Computed values

Compound; Symmetry; Functional; Magnetic moment [Bohr magnetons per atom]
O13 Sb6; Imm2; r2SCANh; 0.00
Li8Bi2O7; C2/m; r²SCAN; 0.00
Cl6 Mn1 Tl2; Fm-3m; r²SCAN; 0.00
Tl2BaHgF6; R3; GGA-PBEsol; 0.00
LiCu3TiS4; P-43m; GGA-PBE; 0.00
Cs1 F11 Sb2; P21/c; r2SCAN+rVV10; 0.00
K1 O2 Tl1; R-3m; r²SCAN; 0.00
Mn6 Pt5 Rh5 Zn4; P4/m; GGA-PBE; 0.00